* MgZn7S4Se4 [P3m1, trigonal], neutral vacancy on the S sublattice (VS) (site 3 of 4), relative to the pure elements, supercell of 48 atoms: optPBE-vdW (remark: doubtful: it includes the strain energy of another functional's geometry) defect formation energy 3.42 eV
* MoPt2Si2Ge(010) surface [Pmc21, orthorhombic], 9.3 Å slab: r2SCAN meta-GGA mean NN distance 2.430 Å, separation of the film's two opposite outermost atomic planes 7.806 Å, closest atom–atom distance 2.360 Å
* Si2PN [P2/m, monoclinic]: PET-MAD-S 1.6 (machine-learned potential) ΔE_mix vs. Pnnm SiN and Pnnm SiP 253.7 meV/atom
* Mg3La4 [Cmmm, orthorhombic], substitutional Al on the Mg site (AlMg), 1-in-12 replacement: mBEEF (remark: doubtful: it includes the strain energy of another functional's geometry) substitution energy -0.67 eV
* Sc4FeCoSi2Ge2 [Cm, monoclinic]: DFT (PBEsol) bulk modulus B_0 124 GPa
* Bi2O2Se(100) surface [C2/c, monoclinic], 8.3 Å slab: DFT (PBEsol) IP 4.47 eV; vs experiment: Bi2O2Se (I4/mmm): ionisation energy = 5.1 eV (n-type, valence band level)
* Cu8Al3(100) surface [C2/m, monoclinic], 11.9 Å slab: vdW-DF3-opt2 (remark: doubtful: it includes the strain energy of another functional's geometry) specific surface energy 1.96 J/m2
* Ti2Al [P-62m], (10-10) surface, 17.3 Å film: SG4 density of states within about 0.2 eV of the Fermi energy 0.801 states/eV per atom